First-principles data

BN (F4̄3m), Ni replacing B, charge -1, spin 1, about Cs symmetry, nucleus: B with 4 N at 1.50 to 1.58 Å, 2.64 Å from the atom with the most spin, mean of 2 alike | HSE (remark: in a test radical the isotropic part was over 25% off the all-electron value) | principal ¹¹B hyperfine value (smallest in size): 0.21 MHz | principal ¹¹B hyperfine value (middle in size): -3.30 MHz | principal ¹¹B hyperfine value (largest in size): -3.42 MHz | core-polarization part of the isotropic ¹¹B hyperfine coupling: 0.16 MHz